- RuSi (Pm-3m), Ru on Si's site: PBEsol + dilute-defect thermodynamics (remark: not checked against measurements) E_f,eff (low T, stoichiometric composition) 4.28 eV
- elementary step N2* → 2N* on the W(110) surface: rev-vdW-DF2 nitrogen–nitrogen distance in the transition structure (bond being broken) 1.79 angstrom, magnitude of the TS imaginary frequency with the slab atoms held fixed 473 cm-1, net Bader charge of the adsorbate at the transition state -1.87 e, ZPE(TS) − ZPE(reactant state) -0.04 eV
- CuI(110), reaction Cu* + pyridine(g) → Cu(py)* (py = pyridine) at a top Cu atom (originally bonded to 3 I), surface unit cell of 1.52 nm²: RPBE//r2SCAN+rVV10 (remark: not checked against measurements; includes a rearrangement of the surface) reaction energy of the ligand's uptake -0.19 eV
- appearance of F⁺ from gaseous NiF2 under electron impact (co-products: NiF + 2 e⁻): B2GP-PLYP-D3(BJ)//ωB97X-D3(BJ) (remark: not checked against measurements) thermodynamic threshold energy at 0 K 22.06 eV
- B:HfO2 in the antipolar Pbca phase, 12.5 cation% B, with compensating V_O on 3.12% of O sites, cell and ions relaxed to zero stress, single Hf28B4O62 SQS cell: HSE06 on r2SCAN+rVV10 geometries (remark: not checked against measurements) E_HOMO − E_HOMO(polar Pca2_1 phase), anion-aligned -0.09 eV, anion-aligned conduction band edge, with the polar Pca21 phase's conduction band edge as zero 0.01 eV
- 4H-SiC (P63mc), S on C's site, on the 2b site with 4 Si neighbours at a mean 1.88 Å: r2SCAN (remark: this charge state isn't settled) Bader charge on S for defect charge state q = +2 -1.66 e, Bader charge on S for defect charge state q = 0 -1.61 e
- the aqueous conversion of [Co(C2H8N2)2(H2O)2]²⁺ (octahedral, quartet, ligand bound by 4 amine N) to [Co(C2H8N2)2(H2O)2]²⁺ (octahedral, doublet, ligand bound by 4 amine N), ligand, in any protonation state: ethylenediamine: r2SCAN-D4/SMD//B3LYP-D4 with no outer waters (remark: not checked against measurements) standard Gibbs energy change (ΔG°, 25 °C) -8.8 kJ/mol
- reaction Ir(C2H4)2Cp(g) + 23/2 H2(g) → Ir(s) + 9 CH4(g): ωB97M(2) with measured sublimation enthalpies (remark: the same calculation in ωB97M-V missed its lab check) enthalpy of reaction at 298 K -9.01 eV
- pristine copper (111) substrate, surface Cu atom (bonded to 9 Cu, and to 2 F of the adsorbate; 0.1 Å above the adsorbate-free surface's top heavy atom) beside reacted BrF3 (split into Br (on Cu) and 3 × F (on Cu)), 1.14 nm⁻² coverage: r2SCAN+rVV10 (remark: other products may be lower) length of the shortest copper–copper bond 2.48 angstrom, largest bond length d(Cu–Cu) 2.61 angstrom, shortest Cu–F_ads bond distance 2.11 angstrom, maximum Cu–F bond distance to the adsorbate 2.16 angstrom
- Mo(CO)3* → Mo(CO)2* + CO* on Mo(110): RPBE//rev-vdW-DF2 (remark: this method puts whole depositions too far uphill) reaction energy with each species adsorbed separately 0.21 eV
- Nb2I10 in solid form, molecular crystal, space group P-1, Z = 1 in the primitive cell: PBE0-D4//rev-vdW-DF2 (remark: the same calculation in rev-vdW-DF2 missed its lab check on differences between like compounds; melting and decomposition are ignored; the crystal's vibrations may need more k-points) log10 of the vapor pressure in Pa at 25 °C -9.6, log10 of the vapor pressure in Pa at 225 °C 0.4, log10 of the vapor pressure in Pa at 275 °C 1.7, log10 of the vapor pressure in Pa at 325 °C 2.8, temperature at which the vapour pressure of the solid reaches 1 Torr 567 K
- gaseous Ta(CF3)Cl4⁻, doublet, anion of: tetrachloro(trifluoromethyl)tantalum: ωB97X-D3(BJ) Ta–C distance 2.290 angstrom, smallest tantalum–chlorine internuclear separation (central atom to ligand) 2.317 angstrom, max. central atom-ligand distance d(Ta-Cl) 2.422 angstrom, minimum C-Ta-Cl angle 84 degrees, largest ∠C–Ta–Cl 174 degrees, smallest angle subtended at tantalum by two bonded chlorine atoms 91 degrees